Computed values

B3LYP gives the bismuth manganese telluride Bi2MnTe4 [#166] (remark: it relaxed far from the starting structure; in its own antiferromagnetic order) a magnetic moment per atom of 0.00 μB per atom.

r2SCANh predicts that the lanthanum nickel oxide LaNiO2 [#123] has an incompressibility of 162 GPa.